Simulation summary

HSE06 on r2SCAN geometries predicts that an O atom (bonded to 2 In, 1 Ga and 1 Zn; 3.01 Å from the defect) at an O vacancy holding two H (charge 0; as two H on metals; the missing O was bonded to 2 In and 1 Ga; nearest metals Ga at 1.9 Å, In at 2.0 Å, In at 2.5 Å, Zn at 3.1 Å and Ga at 3.4 Å) in InGaZnO4 (amorphous, quench rate = 3 K/ps) (remark: such values missed their lab check; a learned potential made the glass) has a ¹⁷O quadrupole coupling constant (C_Q) of 3.30 MHz.

rev-vdW-DF2//r2SCAN+rVV10 gives the reaction O-SiMe(OMe)2* + H2O → O-SiMe(OH)(OMe)* + MeOH (co-reactant's ligand exchange; following O-H* + SiMe(OMe)3 → O-SiMe(OMe)2* + MeOH; the grafted Si is bonded to one O of the surface) on OH-covered a-SiO2 with 4.1 OH nm⁻² (lateral cell area of 1.45 nm²) (remark: not checked against measurements; one patch of a glass that a learned potential made) an adsorption energy prior to reaction, negative for binding of -0.48 eV, a reaction energy from separated reactants to separated products of 0.24 eV, a best-site reaction energy including product desorption, from separated reactants to separated products (best of the sites found) of -0.03 eV, a reaction energy from separated reactants to adsorbed products, before desorption of -0.17 eV and a ΔE_des of the gaseous product of 0.41 eV.

r2SCAN on HSE06 geometries predicts that the La_Hf-H_i associate in monoclinic hafnia (charge +1, spin 1/2, about C1 symmetry, nucleus: La with 7 O at 2.28 to 2.45 Å and 1 H at 2.85 Å, part of the defect, 2.34 Å from the atom with the most spin) (remark: the isotropic part lacks core polarization) has an isotropic hyperfine constant a_iso of ¹³⁹La of 137 MHz and an anisotropic HF constant b of ¹³⁹La (defined by A∥ = a + 2b) of 44.0 MHz.

HSE06-D3(BJ)//r2SCAN+rVV10 gives the reaction AsH3 → AsH2* + H* (opening one of the surface's Si-Si bonds) on Si(110), with one H on each top Si atom (1.25 nm² cell) (remark: r2SCAN+rVV10 missed its lab check on barriers) a reaction barrier from the adsorbed state of 2.03 eV and a transition-state energy referenced to the reactants at infinite separation of 1.80 eV.

transition-state theory on rev-vdW-DF2//r2SCAN+rVV10 gives the reaction Hf(OtBu)4 → Hf(OtBu)3* + OtBu* (Hf(OtBu)4 = tetrakis(tert-butoxo)hafnium) at a full inhibitor layer of 3-hexyne (bound by hexyne → C6H9* + ½ H2; 3.2 per nm²), less one molecule per cell, on bare Ru(0001) slab (1.57 nm² surface unit cell, gas-phase pressure of 10 Pa) (remark: not checked against measurements; from a constrained structure, not a true saddle; the final products' energy is unknown; the inhibitors move aside, over an unknown barrier; with estimated vibrations) a log₁₀ of the net reaction rate per surface site (s⁻¹) at 150 °C, side reactions ignored of -37.0, a log₁₀ of the net reaction rate per surface site (s⁻¹) at 250 °C, side reactions ignored of -30.9 and a log₁₀ of the net reaction rate per surface site (s⁻¹) at 350 °C, side reactions ignored of -26.8.